DFT results

a-Ga2O3, O atom (bonded to 3 Ga; 3.49 Å from the defect) at interstitial H (charge +1; as a hydroxyl; nearest metals Ga at 2.2 Å, Ga at 2.3 Å, Ga at 2.6 Å, Ga at 2.9 Å and Ga at 2.9 Å); r2SCAN meta-GGA (remark: such values missed their lab check; a learned potential made the glass; includes a lasting rearrangement of the glass); electric quadrupole coupling constant C_Q of the O-17 nucleus: 4.80 MHz; EFG tensor asymmetry: 0.26
amorphous Ga-Zn-O with Ga:Zn = 5:1, O atom (bonded to 3 Ga at 1.86 to 1.87 Å), non-defective cell, melt-quench realization 2; r2SCAN with semicore states (remark: such values missed their lab check; a learned potential made the glass); electric quadrupole coupling constant C_Q of the O-17 nucleus: 5.61 MHz
Ta at the fcc Cu Σ5 (310)[001] symmetric tilt GB, solute on the Cu site 3.3 Å away from the interface plane, boundary area of 0.81 nm² per solute atom; r2SCAN meta-GGA (remark: this method missed its lab check); ΔE_seg (bulk Cu substitutional reference, negative = exothermic segregation): -0.14 eV
one Pd atom on free-standing pristine monolayer 1H-TaS2; RPBE on rev-vdW-DF2 geometries (remark: not checked against measurements); permeation barrier across the sheet, referenced to the landing site: 3.43 eV